Calculated properties

According to DFT-HSE06, the (11-20) face of LaScO3 (lanthanum scandium oxide) (space group P-6m2, no. 187) (17.8 Å thick layer) has a mean nearest-neighbor separation of 2.159 Å, a film thickness measured between the outermost atomic centers of 17.55 Å and a shortest interatomic distance of 1.892 Å.
According to DFT-r2SCAN, the (100) face of Ru2V5 (space group C2/m, no. 12) (4.6 Å thick layer) has a mean nearest-neighbor separation of 2.465 Å, a film thickness measured between the outermost atomic centers of 3.709 Å and a shortest interatomic distance of 2.449 Å.
According to DFT-r2SCAN, the (001) face of beta-lead(IV) oxide (space group P42/mnm, no. 136) (3.4 Å thick layer) has a mean nearest-neighbor separation of 2.081 Å, a film thickness measured between the outermost atomic centers of 2.205 Å and a shortest interatomic distance of 2.081 Å.
According to DFT-r2SCAN, the (10-10) face of Ag7Pd2 (space group P-31m, no. 162) (12.8 Å thick layer) has a mean nearest-neighbor separation of 2.801 Å, a film thickness measured between the outermost atomic centers of 11.47 Å and a shortest interatomic distance of 2.729 Å.
According to DFT-r2SCAN, the (110) face of CuPtCo (space group P4mm, no. 99) (5.7 Å thick layer) has a mean nearest-neighbor separation of 2.495 Å, a film thickness measured between the outermost atomic centers of 3.983 Å and a shortest interatomic distance of 2.359 Å.
At the DFT-r2SCAN level, the (001) face of rock-salt gallium(II) telluride (17.4 Å thick layer) shows a mean nearest-neighbor separation of 2.804 Å, a film thickness measured between the outermost atomic centers of 16.00 Å and a shortest interatomic distance of 2.771 Å.
At the DFT-HSE06 level, the (010) face of CaTa2O6 (calcium metatantalate) (space group C2/m, no. 12) (3.8 Å thick layer) shows a mean nearest-neighbor separation of 1.884 Å, a film thickness measured between the outermost atomic centers of 2.888 Å and a shortest interatomic distance of 1.797 Å.
At the DFT-r2SCAN level, the (100) face of SnIrCa (space group P4/nmm, no. 129) (8.8 Å thick layer) shows a mean nearest-neighbor separation of 2.713 Å, a film thickness measured between the outermost atomic centers of 7.273 Å and a shortest interatomic distance of 2.615 Å.
According to DFT-HSE06, the (010) face of SnCa2Te3 (space group Immm, no. 71) (9.5 Å thick layer) has a mean nearest-neighbor separation of 3.127 Å, a film thickness measured between the outermost atomic centers of 6.576 Å and a shortest interatomic distance of 3.048 Å.
According to DFT-r2SCAN, the (10-10) surface of MoVC2 (space group P-3m1) (7.4 Å film) has a mean nearest-neighbor separation of 2.065 Å, a film thickness measured between the outermost atomic centers of 6.170 Å and a shortest interatomic distance of 1.986 Å.
According to DFT-r2SCAN, the (100) surface of RuPdO4 (space group Cmmm) (9.5 Å film) has a mean nearest-neighbor separation of 1.931 Å, a film thickness measured between the outermost atomic centers of 8.828 Å and a shortest interatomic distance of 1.809 Å.
At the DFT-PBEsol level, a (010)-oriented film of AgPtY (thickness: approx. 14 Å, indexing: ordered cell, substitution: Nd for outermost Y) shows a mean nearest-neighbor separation of 2.809 Å, a distance between the outermost atomic planes of 13.00 Å and a nearest-neighbour distance from a substitution site to the rest of the slab of 2.838 Å.
According to DFT-r2SCAN, the (010) face of Rh5W (space group Amm2, no. 38) (5.4 Å thick layer) has a mean nearest-neighbor separation of 2.573 Å, a film thickness measured between the outermost atomic centers of 4.109 Å and a shortest interatomic distance of 2.531 Å.
At the DFT-r2SCAN level, the (110) face of ZnAgPtSc (space group F-43m, no. 216) (11.3 Å thick layer) shows a mean nearest-neighbor separation of 2.641 Å, a film thickness measured between the outermost atomic centers of 10.66 Å and a shortest interatomic distance of 2.559 Å.
According to DFT-PBEsol, the (10-10) face of Ga3FeMg2 (space group P63/mmc, no. 194) (13.5 Å thick layer) has a mean nearest-neighbor separation of 2.614 Å, a film thickness measured between the outermost atomic centers of 12.17 Å and a shortest interatomic distance of 2.500 Å.
At the DFT-PBEsol level, a (100)-oriented film of Zr2Ge (about 10 Å thick, with titanium in place of the outermost zirconium) shows a mean nearest-neighbor separation of 2.738 Å, a distance between the outermost atomic planes of 7.849 Å and a nearest-neighbour distance from a substitution site to the rest of the slab of 2.682 Å.
At the DFT-HSE06 level, the (001) face of monazite-type strontium selenate (10.4 Å thick layer) shows a mean nearest-neighbor separation of 1.783 Å, a film thickness measured between the outermost atomic centers of 10.12 Å and a shortest interatomic distance of 1.614 Å.
At the DFT-r2SCAN level, the (001) surface of Hf2Zr2Nb3N7 (space group C2/m) (14.0 Å film) shows a mean nearest-neighbor separation of 2.138 Å, a film thickness measured between the outermost atomic centers of 12.98 Å and a shortest interatomic distance of 2.023 Å.
At the DFT-r2SCAN level, the (100) surface of In2GaTe3 (space group C2/m) (19.2 Å film) shows a mean nearest-neighbor separation of 2.950 Å, a film thickness measured between the outermost atomic centers of 18.07 Å and a shortest interatomic distance of 2.666 Å.
According to DFT-r2SCAN, the (010) face of Cu6Ag (space group Immm, no. 71) (7.0 Å thick layer) has a mean nearest-neighbor separation of 2.486 Å, a film thickness measured between the outermost atomic centers of 5.481 Å and a shortest interatomic distance of 2.449 Å.
According to DFT-r2SCAN, the (010) face of ordered Ta0.5Nb0.5P (space group Pc, no. 7) (4.7 Å thick layer) has a mean nearest-neighbor separation of 2.487 Å, a film thickness measured between the outermost atomic centers of 3.828 Å and a shortest interatomic distance of 2.435 Å.
According to DFT-PBEsol, the (100) face of SnPtSe (space group Pca21, no. 29) (12.5 Å thick layer) has a mean nearest-neighbor separation of 2.531 Å, a film thickness measured between the outermost atomic centers of 10.99 Å and a shortest interatomic distance of 2.443 Å.
At the DFT-PBEsol level, the (10-10) face of Pt2CoRh (space group R-3m, no. 166) (7.8 Å thick layer) shows a mean nearest-neighbor separation of 2.553 Å, a film thickness measured between the outermost atomic centers of 6.983 Å and a shortest interatomic distance of 2.403 Å.
According to DFT-PBEsol, a (10-10)-oriented film of SnAs (tin monoarsenide) (about 10 Å thick, with phosphorus in place of the outermost arsenic) has a mean nearest-neighbor separation of 2.794 Å, a distance between the outermost atomic planes of 8.768 Å and a nearest-neighbour distance from a substitution site to the rest of the slab of 2.749 Å.